Calculated properties

With HSE06, we obtain for nickel selenide (NiSe) [#136] (remark: doubtful: it includes the strain energy of another functional's geometry) a ΔEf of -0.19 eV atom⁻¹. In experiments on NiSe (phase not stated), the formation enthalpy is -14.1 kcal/mol (298 K).